crystal  symmetry  case  functional  remark  result
hydroxylated monoclinic HfO₂(1̄11) surface (2.3 terminal OH/nm², 2.3 bridging OH/nm²)  -  Cl atom (in Cl5W; bonded to W; Cl-W 2.28 Å; one of 2 alike) of reacted WCl6 (split into Cl5W (on Hf and O) and Cl (on Hf)), coverage 0.76 per nm²  PBEsol ΔSCF on r2SCAN+rVV10 geometries  not checked against measurements; other products may be lower; less sure, as electrons probably drifted into a level that the hole pulls down  chemical shift ΔEb of the chlorine 2p3/2 binding energy relative to chlorine bonded to tungsten in WCl₆ vapour -1.34 eV
a-InGaZnO (In:Ga:Zn = 1:1:2)  -  Zn atom (bonded to 4 O; 3.57 Å from the defect) at an O vacancy holding one H (charge -1; as H on metal; the missing O was bonded to 1 In, 1 Ga and 2 Zn; nearest metals In at 1.6 Å, Ga at 1.6 Å, Zn at 2.5 Å, Ga at 2.9 Å and Zn at 2.9 Å)  LAK on r2SCAN geometries  such values missed their lab check; a learned potential made the glass; metals trap two of the electrons, and in HSE06 such forms are almost never as stable as charge +1  C_Q(⁶⁷Zn) -18.1 MHz
a-InGaZnO (In:Ga:Zn = 3:1:2)  -  O atom (bonded to 2 In and 2 Zn; 3.52 Å from the defect) at an O vacancy holding two H (charge +2; as one H on metal and a hydroxyl; the missing O was bonded to 4 In; nearest metals In at 2.1 Å, In at 2.3 Å, In at 2.3 Å, In at 2.6 Å and Ga at 3.5 Å)  r2SCAN  not checked against measurements; a learned potential made the glass; without the cell's charged background, about 0.2 eV higher per unit of positive charge; with the core hole its sign may differ  initial-state O 1s binding energy relative to the average for oxygen in the defect-free film -0.28 eV; ΔEB(O 1s, initial state) with respect to the same site in the defect-free cell 0.20 eV
Si(100)-(2×1), with one H on each dimer atom  -  band of the antisymmetric C-H stretch of CH3 bonded to O (4 modes per cell) at the reacting site after the step Si-H* + SiPh(OMe)3 → Si-SiPh(OMe)2* + MeOH, 1.2 nm² cell  r2SCAN+rVV10  the product may have lower forms  intensity-weighted band center in the harmonic approximation 3066 1/cm; ν_anh (Morse estimate) 2932 1/cm; vibrational wavenumber in the harmonic approximation with hydrogen exchanged for deuterium 2273 1/cm
amorphous InGaO_x (In/Ga = 3/1)  -  In atom (bonded to 6 O; 3.57 Å from the defect) at an O vacancy holding two H (charge 0; as two H on metals; the missing O was bonded to 3 In and 1 Ga; nearest metals In at 2.1 Å, Ga at 2.2 Å, In at 2.3 Å, In at 2.4 Å and In at 3.3 Å)  HSE06 on r2SCAN geometries  such values missed their lab check, which had only other elements; a learned potential made the glass  ¹¹⁵In NMR quadrupolar coupling parameter C_Q 148 MHz
RuSi  Pm-3m  Ni on Si's site, rich limits set by the pure elements or spontaneous vacancies, ignoring other compounds  r2SCAN  not checked against measurements; may not be converged with the cell's size  defect formation energy of dissolved Ni, Ru-rich chemical potentials, bulk Ni reference 0.49 eV; defect formation energy of dissolved Ni, Si-rich chemical potentials, bulk Ni reference 0.76 eV
bilayer of GaSe-type In2SeTe (Se-In-In-Te from the bottom) sliding from AbbA BaaB to AbbA CbbC stacking  -  sites lettered from the bottom, anions in capitals  optB86b-vdW  not checked against measurements  lattice constant a (taken from the isolated layer and kept fixed) 4.169 Å; change in the vacuum-to-vacuum electric potential difference, top minus bottom -17.9 mV; switchable out-of-plane polarization P_2D (half the absolute change in dipole per area) 0.079 pC/m
gaseous RuH2(CO)2  -  name: dicarbonyldihydridoruthenium  binary-encounter-Bethe (BEB) theory on G0W0 levels//ωB97X-D3(BJ)  not checked against measurements  kiz (Maxwellian, Te = 2 eV) 5.3e-16 m³/s; kiz (Maxwellian, Te = 3 eV) 3.6e-15 m³/s; kiz (Maxwellian, Te = 5 eV) 2e-14 m³/s; kiz (Maxwellian, Te = 10 eV) 9.7e-14 m³/s
a-InGaZnO (In:Ga:Zn = 1:4:1)  -  O atom (bonded to 1 In and 2 Ga; 3.22 Å from the defect) at an O vacancy (charge 0; the missing O was bonded to 3 In and 1 Ga; nearest metals Ga at 1.6 Å, In at 1.8 Å, In at 2.6 Å, In at 2.7 Å and Ga at 3.2 Å)  r2SCAN  not checked against measurements; a learned potential made the glass; with the core hole its sign may differ  initial-state O 1s binding energy relative to the average for oxygen in the defect-free film -0.10 eV; ΔEB(O 1s, initial state) with respect to the same site in the defect-free cell 0.13 eV
RhAl  Pm-3m  Ga migration by the vacancy mechanism, on Rh's site, paired with a vacancy of Rh, rich limits set by the pure elements or spontaneous vacancies, ignoring other compounds  r2SCAN  this method missed its lab check; an upper bound; diffusion in real samples may be far faster  activation energy of diffusion with equilibrium vacancies, Rh-rich 5.08 eV; activation energy of diffusion with equilibrium vacancies, Al-rich 3.30 eV
H₃PO₄ attack on a Ge(OGeH₃)₂(OH)-OGeH₃ cluster representing GeO₂ with Ge–O bond rupture in aqueous medium  -  3 further explicit waters, etchant at 1 mol/L, associative path  r2SCAN-D4/SMD//B3LYP-D4  this method missed its lab check  ΔG(separated reactants → reactant complex) at 25 °C -5.2 kJ/mol; free energy of the Ge–O bond-forming transition state TS1 relative to the isolated reactants at 25 °C 17.8 kJ/mol; G_rel of the 1st intermediate (adduct, T = 25 °C, referenced to separated reactants) 8.9 kJ/mol; free energy of the second transition state (2 hydrogen transfers) with respect to the isolated reactants at 25 °C 22.0 kJ/mol; Gibbs free energy change from the separated reactants to the second intermediate, an adduct, at 25 °C 11.0 kJ/mol; G_rel of the 3rd TS (Ge-O bond-breaking step, T = 25 °C, zero at isolated reactants) 27.5 kJ/mol
reaction Cu(hfac)(cod)* → Cu(cyclo[CH2CH2CHCHCH2CHCHCH])(hfac)* + H* on Al-terminated θ-CuAl2(001) precovered with 15.9 Al per nm²  -  1.83 nm² cell, cod: 1,5-cyclooctadiene, hfac: hexafluoroacetylacetonate  r2SCAN+rVV10//rev-vdW-DF2  the same calculation in rev-vdW-DF2 missed its lab check on clean surfaces' barriers; the surface itself rearranges  activation energy from the adsorbed reactant 1.65 eV
Si–Si scission by HF(aq) in SiF₃-SiF₃ (Si cluster model)  -  3 further explicit waters, etchant at 1 mol/L, associative path  r2SCAN-D4/SMD//B3LYP-D4  this method missed its lab check; rough, as its top isn't a saddle  maximum Gibbs energy rise from the reactants or any minimum to a later transition state at 25 °C 78.8 kJ/mol; log10 of the pseudo-first-order Eyring rate constant per bond in s⁻¹ at 25 °C and 1 mol/L etchant -1.0
niobium(III) nitride  P6̄m2  Ca incorporated on the Nb sublattice (CaNb), rich limits set by the pure elements or spontaneous vacancies, ignoring other compounds  RPBE on r2SCAN geometries  not checked against measurements; a structure wasn't relaxed in its final electronic state  defect formation energy of dissolved Ca, Nb-rich chemical potentials, bulk Ca reference 2.59 eV; defect formation energy of dissolved Ca, N-rich chemical potentials, bulk Ca reference 0.68 eV
elemental ruthenium  Fm3̄m  in uniaxial strain normal to (100), lateral lattice held  r2SCAN  run without spin, though a magnetic state lies lower at the highest stress; past the first instability in r2SCAN  true tensile stress σ at ε = 27% 56.8 GPa; true tensile stress σ at ε = 30% 55.9 GPa; true tensile stress σ at ε = 33% 54.3 GPa
adsorbed Sb monomer at a type-B step (triangular microfacet) on Pt(111)  -  -  RPBE  -  step attachment energy at the ascending step edge, relative to the terrace (negative if bound to the step) -0.312 eV
the reactant complex of the gas-phase abstraction WCl5 + GeH3 → WCl4 + GeH3Cl  -  triplet  PBE0-D3(BJ)//ωB97X-D3(BJ)  not checked against measurements; strong spin-orbit coupling is left out  enthalpy relative to the separated reactants at 298 K -23.6 kJ/mol
bare InP(110)  -  band of the rock of CH3 bonded to Si (the highest in wavenumber of 4 such; one mode per cell) at the reacting site after the step SiMe3(NMe2) → SiMe3* + NMe2*, 1.5 nm² cell  r2SCAN+rVV10  not checked against measurements; the product may have lower forms  infrared intensity I⊥ (per cell, field perpendicular to the surface plane) 0.2 km/mol
low-cristobalite SiO₂(101) carrying 4.9 single (Q³) SiOH groups per 100 Å²  -  reaction Ga-O-H* + ZrCl4 → Ga-O-ZrCl3* + HCl (next cycle's ligand exchange; following O-H* + GaMe3 → O-GaMe2* + CH4 and then O-GaMe2* + H2O → O-GaMe(OH)* + CH4 and then O-GaMe(OH)* + H2O → O-Ga(OH)2* + CH4; the grafted Ga is bonded to one O and one OH of the surface), 1.63 nm² cell  r2SCAN+rVV10  the starting surface has a lower form; charges from the smooth valence density  Bader partial charge q of the O reaction center in the transition state -1.24 e; Bader partial charge q of the H reaction center in the transition state 0.38 e; Bader partial charge q of the Zr reaction center in the transition state 2.49 e; Bader partial charge q of the Cl reaction center in the transition state -0.37 e
a-InGaZnO (In:Ga:Zn = 4:1:1)  -  O atom (bonded to 4 In; 3.57 Å from the defect) at an O vacancy (charge +2; the missing O was bonded to 3 In and 1 Ga; nearest metals Ga at 2.3 Å, In at 2.6 Å, In at 2.6 Å, In at 2.6 Å and Zn at 2.7 Å)  r2SCAN  such values missed their lab check; a learned potential made the glass  ¹⁷O NMR quadrupolar coupling parameter C_Q 2.85 MHz; quadrupolar asymmetry 0.59
silicon vacancy close to the interface between a SiO₂ overlayer and 4H-SiC(112̄0)  -  5.3 Å into the 4H-SiC from interface 1, at a site bonded to 4 C  HISS  one site in one model; the same calculation in HSE06 missed its lab check  disproportionation energy U_eff for 2 D^q → D^(q+1) + D^(q−1), q = -2 0.34 eV; disproportionation energy U_eff for 2 D^q → D^(q+1) + D^(q−1), q = -3 0.59 eV
free-standing (100) slab of polar orthorhombic (Pca21) ZrO₂ with 4 cation layers  -  polar axis c, with 2 H2O taken up on each face per 26 Å² cell  r2SCAN+rVV10  this method missed its lab check; the bare film is only metastable  mean H₂O uptake energy per molecule, relative to the adsorbate-free film (negative if downhill) -1.790 eV
grain-boundary diffusion of Co along the Σ11 (113)[11̄0] symmetric tilt boundary of fcc Ir  -  -  r2SCAN  this method missed its lab check  segregation energy relative to the most stable site in bulk Ir (negative = favourable) -0.12 eV
gaseous WCl  -  name: tungsten monochloride  binary-encounter-Bethe (BEB) theory on G0W0 levels//ωB97X-D3(BJ)  not checked against measurements  maximum total electron-impact ionization cross section 10.7 Å²; E(σ_max) for electron-impact ionization 60 eV